According to rev-vdW-DF2//PBE0-D3(BJ), the gas-phase reaction Al(EtCp)(CH3)2 → Al(CH3)2 + EtCp (remark: not checked against measurements) has a ΔH_rxn at 298 K of 302.0 kJ/mol. At the r²SCAN-D4//PBE0-D3(BJ) level, the gas-phase reaction CH3NCH2 → CH2N + CH3 shows a ΔH_rxn at 298 K of 273.8 kJ/mol. At the r²SCAN-D4//PBE0-D3(BJ) level, the gas-phase reaction SiH2F2 → SiF2 + H2 (remark: not checked against measurements) shows a ΔH_rxn at 298 K of 154.1 kJ/mol. According to ωB97M-V//PBE0-D3(BJ), the gas-phase reaction Al(CH3CH(CH3)O)I2 → AlHI2 + CH3C(CH3)O (remark: not checked against measurements) has a ΔH_rxn at 298 K of 179.5 kJ/mol. At the PBE0-D3(BJ) level, the gas-phase reaction B(OiPr)3 + H2S → B(OiPr)2(SH) + iPrOH (remark: not checked against measurements) shows a heat of reaction at 298 K (ΔH, negative if exothermic) of 61.5 kJ/mol and an entropy change of the reaction at 298 K and 1 bar of 41 J/(mol K). According to CCSD(T)//PBE0-D3(BJ), the gas-phase reaction ZnH(OMe) → ZnH2 + HCHO (remark: not checked against measurements) has a heat of reaction at 298 K (ΔH, negative if exothermic) of 129.5 kJ/mol. At the CCSD(T)//PBE0-D3(BJ) level, the gas-phase reaction B(NEt2)3 → B(NHEt)(NEt2)2 + C2H4 (remark: not checked against measurements) shows a heat of reaction at 298 K (ΔH, negative if exothermic) of 70.3 kJ/mol. According to r²SCAN+rVV10//PBE0-D3(BJ), the gas-phase reaction Pt(CH3)2(cod) → Pt(CH3)(cod) + CH3 (cod: 1,5-cyclooctadiene) (remark: not checked against measurements) has a ΔH_rxn at 298 K of 281.7 kJ/mol. According to ωB97M-V//PBE0-D3(BJ), the gas-phase reaction Al(EtCp)(CH3)2 → Al(CH3)3 + cyclo[C(CH2)CHCHCHCH] (remark: not checked against measurements) has a ΔH_rxn at 298 K of 158.0 kJ/mol. According to r²SCAN-D4//PBE0-D3(BJ), the gas-phase reaction Si(CH3)3(N(C(CH3)(NCH3))(CH3)) → Si(CH3)3(NC(CH3)(NCH3)) + CH3 (remark: not checked against measurements; a species has a lower, rearranged form) has a ΔH_rxn at 298 K of 296.7 kJ/mol. According to optB88-vdW//PBE0-D3(BJ), the gas-phase reaction Sc(Me-amd)Cp2 → ScCp2 + Me-amd (Me-amd: N,N'-dimethylacetamidinate) (remark: not checked against measurements) has a ΔH_rxn at 298 K of 429.9 kJ/mol. At the PW6B95-D3(BJ)//ωB97X-D3(BJ) level, the insertion reaction SiHCl3 + SiCl2 → SiHCl2SiCl3 in the gas phase shows a heat of reaction ΔH at 298 K of -132.5 kJ/mol. According to CCSD(T)//ωB97X-D3(BJ), the metathesis reaction Al(CH3)3 + AlH3 → AlH(CH3)2 + AlH2(CH3) in the gas phase (remark: not checked against measurements) has a heat of reaction ΔH at 298 K of 0.2 kJ/mol. At the ωB97M(2)//PBE0-D3(BJ) level, the gas-phase reaction Sn(NEtMe)4 + H2S → Sn(NEtMe)3(SH) + HNEtMe (remark: not checked against measurements) shows a heat of reaction at 298 K (ΔH, negative if exothermic) of -64.8 kJ/mol. At the PBE0-D3(BJ) level, the gas-phase reaction Ti(vinyl)Cl3 → TiHCl3 + C2H2 (remark: not checked against measurements) shows a heat of reaction at 298 K (ΔH, negative if exothermic) of 214.0 kJ/mol and an entropy change of the reaction at 298 K and 1 bar of 134 J/(mol K). According to r²SCAN-D4//PBE0-D3(BJ), the gas-phase reaction SiF(CH3)3 → SiF(CH3)2 + CH3 (remark: not checked against measurements) has a ΔH_rxn at 298 K of 368.7 kJ/mol.